Simulation summary

SiO$_{2}$(101) surface (α-cristobalite) bearing 4.9 OH/nm² as single silanols, reaction O-Co(iPr-amd)* + H2 → O-CoH* + HiPr-amd (co-reactant's ligand exchange; following O-H* + Co(iPr-amd)2 → O-Co(iPr-amd)* + HiPr-amd; the grafted Co is bonded to one O and one OH of the surface; iPr-amd = N,N'-diisopropylacetamidinato), 1.63 nm² supercell by r²SCAN+rVV10 (remark: not checked against measurements; the reference surface isn't in its lowest form; the reference surface relaxed to a lower form) => adsorption energy before reaction (negative if bound) -0.06 eV, reaction energy (from the separated reactants to the separated products) 1.68 eV, reaction energy (from the separated reactants to the separated products, at the best site found) 1.47 eV, reaction energy (from the separated reactants to the adsorbed products, before desorption) -0.19 eV, desorption energy of the gaseous product 1.86 eV
clean Ge(111)-(2×2) with adatoms, reaction NH3(g) → NH2* + H* (dissociative adsorption; NH2 goes to the Ge adatom and H to the Ge rest atom) at an adatom and the nearest rest atom (bare Ge and bare Ge), 1.66 nm² supercell by rev-vdW-DF2//r²SCAN+rVV10 (remark: not checked against measurements) => adsorption energy before reaction (negative if bound) -0.38 eV, reaction energy (from the separated reactants to the product) -0.17 eV
otherwise H-passivated Si(110) surface, reaction SiH3CH3(g) → SiH3* + CH3* (dissociative adsorption) at two top atoms that face each other across a trough (bare Si and bare Si), 1.25 nm² supercell by HSE06-D3(BJ)//r²SCAN+rVV10 (remark: not checked against measurements) => adsorption energy before reaction (negative if bound) -0.35 eV, reaction energy (from the separated reactants to the product) -2.39 eV
hydroxylated α-Al$_{2}$O$_{3}$(0001) with 15.3 bridging OH per nm², reaction O-SiH2(NHtBu)* + H2O → O-SiH2(OH)* + tBuNH2 (co-reactant's ligand exchange; following O-H* + SiH2(NHtBu)2 → O-SiH2(NHtBu)* + tBuNH2; the grafted Si is bonded to one O of the surface), cell area 1.37 nm² by r²SCAN+rVV10 (remark: not checked against measurements) => adsorption energy before reaction (negative if bound) -0.66 eV, reaction energy (from the separated reactants to the separated products) -0.29 eV, reaction energy (from the separated reactants to the separated products, at the best site found) -0.43 eV, reaction energy (from the separated reactants to the adsorbed products, before desorption) -1.00 eV, desorption energy of the gaseous product 0.70 eV
otherwise hydrogen-covered 4H-SiC(0001), reaction H(g) + SiH2Cl* → SiH2* + HCl(g) (abstraction by a radical) at a surface Si atom, with an H-terminated Si neighbour, 0.98 nm² supercell by ωB97M-V//r²SCAN+rVV10 with a CCSD(T) cluster correction (remark: not checked against measurements) => adsorption energy before reaction (negative if bound) 0.00 eV, reaction energy (from the separated reactants to the separated products) -0.15 eV, reaction energy (from the separated reactants to the adsorbed products, before desorption) -0.28 eV, desorption energy of the gaseous product 0.12 eV
β-Si$_{3}$N$_{4}$(0001) with NH$_{2}$ and NH coverages of 6.0 and 6.0 nm⁻², etch step (*N)2(*NH)SiH + HCl(g) → (*N)2(*NH)SiCl + H2(g) (HCl replacing H), cell area 1.50 nm² by r²SCAN+rVV10 (remark: not checked against measurements; a proton is already shared or passed in the adsorbed state) => adsorption energy before reaction (negative if bound) -1.14 eV
GaAs(110) (clean surface), etch step *GaCl + Cl2(g) → *GaCl-Cl + Cl (on 1 As), where Cl is shared with Ga (Cl2 splitting its Cl-Cl bond; once the site has reacted with 1 Cl2), cell area 1.35 nm² by r²SCAN+rVV10 (remark: not checked against measurements) => adsorption energy before reaction (negative if bound) -0.64 eV, reaction energy (from the separated reactants to the product) -2.28 eV
Si$_{0.5}$Ge$_{0.5}$(100)-(2×1) with one Cl per dimer atom, etch step (*Si)GeCl3 + Cl(g) → *Si• + GeCl4(g) (Cl• breaking the last Ge-Si back bond, from the Ge side; once the site has reacted with 2 Cl2), one Ge at the site coordinated before the step to Cl at 2.17, 2.17 and 2.17 Å and Si at 2.52 Å, 1.22 nm² simulation cell by HSE06-D3(BJ)//r²SCAN+rVV10 with a CCSD(T) cluster correction (remark: not checked against measurements; includes the strain of a crowded layer; one random arrangement of the alloy; without the halogen atom's spin-orbit coupling) => adsorption energy before reaction (negative if bound) -0.12 eV
bare HfO$_{2}$($\bar{1}$11) in the monoclinic phase, reaction InMe3 → InMe2* + Me* (dissociative adsorption), cell area 1.31 nm² by RPBE//r²SCAN+rVV10 (remark: not checked against measurements) => adsorption energy before reaction (negative if bound) 0.00 eV, reaction energy (from the separated reactants to the product) 0.09 eV